DFT results

r2SCAN+rVV10 predicts that W2Co3Ge in P63/mmc (partner: sapphire(0001)) has a Wad on sapphire(0001) (r²SCAN+rVV10) of 2.67 J m⁻² and a wetting ratio on sapphire(0001) (r2SCAN+rVV10) of 0.45. r2SCAN+rVV10 predicts that Pd8Ge in I4/mmm has a Wad on sapphire(0001) (r²SCAN+rVV10) of 1.51 J m⁻², a DFT (r2SCAN+rVV10) interface energy on (0001) sapphire of 2.33 J m⁻² and a wetting ratio on sapphire(0001) (r2SCAN+rVV10) of 0.44. r2SCAN+rVV10 gives zirconium monotelluride in I41md (partner: sapphire(0001)) a Wad on sapphire(0001) (r²SCAN+rVV10) of 2.37 J m⁻² and a wetting ratio on sapphire(0001) (r2SCAN+rVV10) of 0.82. r2SCAN+rVV10 predicts that tetragonal trinickel phosphide has a Wad on sapphire(0001) (r²SCAN+rVV10) of 1.26 J m⁻².